## c-BN, boron-site nickel, charge -1, spin 1, about Cs symmetry, nucleus: B with 4 N at 1.50 to 1.58 Å, 2.64 Å from the atom with the most spin, mean of 2 alike
HSE results
remark: in a test radical the isotropic part was over 25% off the all-electron value
isotropic ¹¹B hyperfine coupling constant: -2.17 MHz
axial part b of the boron-11 hyperfine tensor (where A∥ = a + 2b): 1.19 MHz